Within r2SCAN+rVV10, WPt3S8 (space group C2/m) is found to have an enthalpy of formation of -0.46 eV per atom. Within mBEEF, CsCl-type VRu (initialized in the P4/mmm phase) is found to have an enthalpy of formation of -0.31 eV per atom. Within HSE06, Ta4CoNi (space group Cccm) (remark: doubtful: it includes the strain energy of another functional's geometry) is found to have an enthalpy of formation of -0.14 eV per atom. Within LDA, Ga3Al5N7P (space group P3m1) (remark: doubtful: it includes the strain energy of another functional's geometry) is found to have an enthalpy of formation of -1.08 eV per atom. Within PET-OMat-S (machine-learned potential), CaAgAuSiTe3Se (space group P1) is found to have an enthalpy of formation of -0.50 eV per atom. Au3In4Sn (space group P4mm) was studied in rSCAN (remark: doubtful: it includes the strain energy of another functional's geometry), where its enthalpy of formation equals -0.06 eV per atom. Within BEEF-vdW, ordered Zr2Te2.5S0.5 (space group C2/m) (remark: doubtful: it includes the strain energy of another functional's geometry) is found to have an enthalpy of formation of -0.99 eV per atom. Within PET-OMat-S (machine-learned potential), Ga2Al5As4Sb3 (space group R3m) is found to have an enthalpy of formation of -0.28 eV per atom. Within r2SCAN+rVV10, Au2Cu3NiIn2 (space group Amm2) is found to have an enthalpy of formation of -0.04 eV per atom. Within r²SCAN, La2HfRh4Ge3 (space group P-4m2) is found to have an enthalpy of formation of -0.98 eV per atom. Within LDA, Rb3TaSe3Te (space group Cmc2_1) (remark: doubtful: it includes the strain energy of another functional's geometry) is found to have an enthalpy of formation of -1.07 eV per atom. BaHfPd2Sb2 (space group P-3m1) was studied in r²SCAN, where its enthalpy of formation equals -0.94 eV per atom. Within HSE06, Sc4CoAu2Ga (space group R-3m) is found to have an enthalpy of formation of -0.57 eV per atom. Cs3TiF6 (space group I4/mmm) was studied in r²SCAN, where its enthalpy of formation equals -3.25 eV per atom. IrRu6 (space group R-3m) was studied in GAM (remark: doubtful: it includes the strain energy of another functional's geometry), where its enthalpy of formation equals 0.07 eV per atom. Within MACE-MPA-0 (machine-learned potential), SrGaTaS5 (space group C2/c) is found to have an enthalpy of formation of -1.09 eV per atom.